{"compound": "MnAl2Si(0001) slab", "space_group": "No. 194", "method": "DFT-r2SCAN", "surface energy σ [J/m2]": 1.6}
{"compound": "FeRuIrGe(331) slab", "space_group": "No. 216", "method": "DFT-r2SCAN", "surface energy σ [J/m2]": 1.9}
{"compound": "Pb2Y15In15O48(1-11) slab", "space_group": "No. 1", "method": "DFT-r2SCAN", "surface energy σ [J/m2]": 1.3}
{"compound": "europium(II) metaborate(100) slab", "space_group": "No. 56", "method": "DFT-r2SCAN", "surface energy σ [J/m2]": 0.6}
{"compound": "RbW2O6", "space_group": "Pmma", "system": "(100) surface", "method": "DFT-r2SCAN", "surface energy σ [J/m2]": 0.9}
{"compound": "KCuAu4", "space_group": "Cmmm", "system": "(201) surface", "method": "DFT-r2SCAN", "surface energy σ [J/m2]": 0.8}
{"compound": "AgBi15O8F32(100) slab", "space_group": "No. 1", "method": "r2SCAN+rVV10", "surface energy σ [J/m2]": 0.5}
{"compound": "Cu3ZnAlSnO6", "space_group": "C2", "system": "(010) surface", "method": "DFT-r2SCAN", "remark": "may be polar", "surface energy σ [J/m2]": 1.1}
{"compound": "Ir2FeAl(211) slab", "space_group": "No. 225", "method": "DFT-r2SCAN", "surface energy σ [J/m2]": 2.5}
{"compound": "Al2SeS(10-17) slab", "space_group": "No. 160", "method": "DFT-r2SCAN", "remark": "may be polar", "surface energy σ [J/m2]": 0.5}
{"compound": "CuBeGePN4(211) slab", "space_group": "No. 82", "method": "DFT-r2SCAN", "remark": "may be polar", "surface energy σ [J/m2]": 2.0}
{"compound": "In5Al7N7", "space_group": "P3m1", "system": "(0001) surface", "method": "DFT-r2SCAN", "surface energy σ [J/m2]": 0.3}
{"compound": "SiAsH", "space_group": "P3m1", "system": "(0001) surface", "method": "DFT-r2SCAN", "surface energy σ [J/m2]": 0.0}
{"compound": "NiB", "space_group": "P63/mmc", "system": "(20-21) surface, no spin", "method": "DFT-PBEsol", "remark": "perhaps lowered by a distortion", "surface energy σ [J/m2]": 0.8}
{"compound": "Nb5WOs2", "space_group": "P3121", "system": "(10-14) surface", "method": "DFT-r2SCAN", "surface energy σ [J/m2]": 3.1}
{"compound": "Sc3Fe5Co(01-11) slab", "space_group": "No. 164", "method": "DFT-r2SCAN", "surface energy σ [J/m2]": 2.2}
{"compound": "Ti3WSi4As4(001) slab", "space_group": "No. 99", "method": "DFT-r2SCAN", "surface energy σ [J/m2]": 0.8}
{"compound": "LiRh2O4(012) slab", "space_group": "No. 31", "method": "DFT-r2SCAN", "surface energy σ [J/m2]": 1.3}
{"compound": "LiIrPd3Zn3(010) slab", "space_group": "No. 67", "method": "DFT-r2SCAN", "surface energy σ [J/m2]": 1.6}
{"compound": "Ca4CuAsS3", "space_group": "P63/mmc", "system": "(10-16) surface", "method": "DFT-r2SCAN", "surface energy σ [J/m2]": 1.0}
{"compound": "Sc2Ti3Ge3", "space_group": "P63/mcm", "system": "(0001) surface", "method": "DFT-r2SCAN", "surface energy σ [J/m2]": 1.4}
{"compound": "TiCoCu2(001) slab", "space_group": "No. 59", "method": "DFT-r2SCAN", "surface energy σ [J/m2]": 2.0}
{"compound": "HgBe3I6(0001) slab", "space_group": "No. 148", "method": "r2SCAN+rVV10", "surface energy σ [J/m2]": 0.2}
{"compound": "Th2TiN3(010) slab", "space_group": "No. 71", "method": "DFT-r2SCAN", "surface energy σ [J/m2]": 1.7}